DFT results

optB88-vdW run on NbTa2VC3 (space group R3m) (remark: doubtful: it includes the strain energy of another functional's geometry) finished: E_form = -0.6 eV atom⁻¹